When SrAgAuSiTe3Se (space group P1) is calculated with r2SCAN, the orientationally averaged effective hole mass (harmonic average) is 0.315 m0, the G_VRH is 7.30 GPa, the VRH-averaged elastic modulus E is 19.08 GPa, the isotropic Poisson ratio (VRH) is 0.306, the longitudinal sound velocity v_l (polycrystalline) is 2.082 km/s and the transverse elastic wave velocity in the polycrystal is 1.100 km/s.
When a neutral molybdenum vacancy in Nb2MoRu9 (space group P4/mmm) (48-atom host supercell, chemical potentials taken from the elemental phases) is calculated with BEEF-vdW (remark: doubtful: it includes the strain energy of another functional's geometry), the formation enthalpy is 3.1 eV.
As measured, SrSe (Fm-3m) has a = 6.23 Å (cF8) and a density of 4.54 g/cm³. When NaCl-type strontium monoselenide is calculated with PBEsol, the unit cell dimension a is 6.204 Å, the density is 4.633 g/cc, the average distance from each atom to its closest neighbor is 3.102 Å and the average distance from Sr to its 6 nearest neighbors is 3.102 Å.
When the (100) surface of MoPd3 (space group I4/mmm) (3.8 Å film) is calculated with SevenNet-0 (machine-learned potential), the surface formation energy is 1.9 J m⁻².
When Zn6Cd2SeTe7 (space group Pmm2) is calculated with r2SCAN (remark: doubtful), the extinction coefficient at 589 nm is 0.137 and the extinction coefficient at 193 nm is 2.303.
We ran PBEsol on CsRbNp2Cu2S6 (space group Amm2) and found that its density is 5.761 g/cc, its average distance from each atom to its closest neighbor is 2.533 Å, its unit cell dimension a is 10.07 Å, its lattice constant b is 3.920 Å, its unit cell dimension c is 14.78 Å and its average distance from Cs to its 13 nearest neighbors is 3.666 Å.
When BaMgZr2O6 (space group I-42m) is calculated with HSE06, the formation energy per atom is -3.2 eV per atom.
We ran PET-MAD-S 1.6 (machine-learned potential) on La3Pt2Ge4 (space group C2/m) and found that its cell volume per atom is 23 A^3/atom.
We ran MS0 on a LaIr2GeP(100) slab (space group P4/nmm) (8.3 Å thick film) (remark: doubtful: it includes the strain energy of another functional's geometry) and found that its surface formation energy is 1.2 J m⁻².
We ran HSE03 on an YNiGe2(100) slab (space group Cmcm) (6.1 Å thick film) and found that its work function Φ is 4.3 eV.
When a neutral selenium vacancy (next to 3 Hf) in Hf2SnSe6 (space group C2/m) (cell size N_atoms = 27) is calculated with rVV10, the average DOS within approximately ±0.4 eV of the Fermi level is 0.213 states/eV per atom.
When a VWPd4(110) slab (space group P4/mmm) (5.8 Å thick film) is calculated with r2SCAN, the surface formation energy is 2.2 J m⁻².
We ran r2SCAN on HfTiBi (space group Pnma) and found that its average DOS within approximately ±0.4 eV of the Fermi level is 0.732 states/eV per atom.
When the (100) surface of Pb2AuI7 (space group P-1) (17.3 Å film) is calculated with PBEsol+D3(BJ) (remark: doubtful: it includes the strain energy of another functional's geometry), the surface formation energy is 0.3 J m⁻².
When a neutral aluminum interstitial in LaMn2Al2C (space group P4/mmm) (cell size N_atoms = 24) is calculated with HSE06 (remark: doubtful: the result may owe much to the strain of another method's geometry), the average DOS within approximately ±0.4 eV of the Fermi level is 0.315 states/eV per atom, the spin polarization ratio near the Fermi energy is 8.32 %, the total spin magnetic moment of the cell is 19.51 μB and the maximum spin magnetic moment on a single atom is 2.963 μB.
When Nb2Mo3Se10 (space group Cm) is calculated with rVV10, the cell volume per atom is 22 A^3/atom.